First-principles data

At the DFT-r2SCAN level, the (010) surface of IrSb2 (P21/c) (13.1 Å film) shows a surface energy of 1.19 J/m2.